DFT results

Formula	Symmetry	Case	Theory	Result
Ni4Pd3In3	P2/m, #10	-	DFT (r2SCAN)	energy of formation -0.1 eV/atom
V5Ru2Fe	I4/mmm, #139	-	MACE-MPA-0 (machine-learned potential)	volume 13 Å³/atom
TaNb6WC4	P3m1, #156	-1% biaxial strain in the (0001) plane	DFT-PBEsol	density of states within about 0.4 eV of the Fermi level 0.438 states/eV per atom; energy relative to the unstrained cell 4.575 meV/atom; mean in-plane stress, positive in tension -5.553 GPa
Sn5S2Te3	R-3m, #166	-	PET-OMAD-S (machine-learned potential)	lowest optical phonon at the zone centre (negative if imaginary) 22.04 cm⁻¹
KHCO3	P-1	-	DFT-PBEsol	energy of formation -1.6 eV/atom
CaY2TiP4	P2/m	-	MACE-MPA-0 (machine-learned potential)	lowest optical phonon at the zone centre (negative if imaginary) 66.52 cm⁻¹
Ca2HfO4	I4/mmm, #139	-	rSCAN	mean electron mass 0.52 m_e
Hf2SnSSe5	Cm, #8	-	SCAN+rVV10	computed band gap 0.3 eV